Calculations on the gas-phase reaction CaF2 → CaF + F with a collision-limit estimate on CCSD(T)//PBE0-D3(BJ) (remark: not checked against measurements) yield a log10 of an upper bound on the high-pressure rate constant in s⁻¹ at 200 °C of -48.0, a log10 of an upper bound on the high-pressure rate constant in s⁻¹ at 300 °C of -36.8 and a log10 of an upper bound on the high-pressure rate constant in s⁻¹ at 400 °C of -28.9.
Calculations on the gas-phase reaction Ta(NEt)(NH2)3 → Ta(NEt)(NH2)2 + NH2 with a collision-limit estimate on CCSD(T)//PBE0-D3(BJ) (remark: not checked against measurements) yield a log10 of an upper bound on the high-pressure rate constant in s⁻¹ at 200 °C of -28.4, a log10 of an upper bound on the high-pressure rate constant in s⁻¹ at 300 °C of -20.4 and a log10 of an upper bound on the high-pressure rate constant in s⁻¹ at 400 °C of -14.8.
With a collision-limit estimate on r2SCAN-D4//PBE0-D3(BJ), we obtain for the gas-phase reaction [WOF4]2 → 2 WOF4 (remark: not checked against measurements) a log10 of an upper bound on the high-pressure rate constant in s⁻¹ at 200 °C of 12.0.
Calculations on the gas-phase reaction Cu(acac)2 → Cu(acac) + acac (acac: acetylacetonato) with a collision-limit estimate on ωB97M(2)//PBE0-D3(BJ) (remark: not checked against measurements) yield a log10 of an upper bound on the high-pressure rate constant in s⁻¹ at 200 °C of -9.6, a log10 of an upper bound on the high-pressure rate constant in s⁻¹ at 300 °C of -4.3 and a log10 of an upper bound on the high-pressure rate constant in s⁻¹ at 400 °C of -0.6.
With a collision-limit estimate on ωB97M-V//PBE0-D3(BJ), we obtain for the gas-phase reaction GeCl2(NH2Me) → GeCl2 + MeNH2 (remark: not checked against measurements) a log10 of an upper bound on the high-pressure rate constant in s⁻¹ at 200 °C of 6.6, a log10 of an upper bound on the high-pressure rate constant in s⁻¹ at 300 °C of 8.6 and a log10 of an upper bound on the high-pressure rate constant in s⁻¹ at 400 °C of 9.9.
Calculations on the gas-phase reaction Ru(CO)4(PMe3) → Ru(CO)3(PMe3) + CO with a collision-limit estimate on ωB97M(2)//PBE0-D3(BJ) (remark: not checked against measurements) yield a log10 of an upper bound on the high-pressure rate constant in s⁻¹ at 200 °C of 2.2, a log10 of an upper bound on the high-pressure rate constant in s⁻¹ at 300 °C of 5.2 and a log10 of an upper bound on the high-pressure rate constant in s⁻¹ at 400 °C of 7.2.
Calculations on the gas-phase reaction La(OSiMe3)3 → La(OSiMe3)2 + OSiMe3 with a collision-limit estimate on ωB97M-V//PBE0-D3(BJ) (remark: not checked against measurements) yield a log10 of an upper bound on the high-pressure rate constant in s⁻¹ at 200 °C of -38.8, a log10 of an upper bound on the high-pressure rate constant in s⁻¹ at 300 °C of -28.4 and a log10 of an upper bound on the high-pressure rate constant in s⁻¹ at 400 °C of -21.1.
Calculations on the gas-phase reaction PCl2(SMe) → PCl2 + SMe with a collision-limit estimate on ωB97M(2)//PBE0-D3(BJ) (remark: not checked against measurements) yield a log10 of an upper bound on the high-pressure rate constant in s⁻¹ at 200 °C of -10.2, a log10 of an upper bound on the high-pressure rate constant in s⁻¹ at 300 °C of -5.1 and a log10 of an upper bound on the high-pressure rate constant in s⁻¹ at 400 °C of -1.6.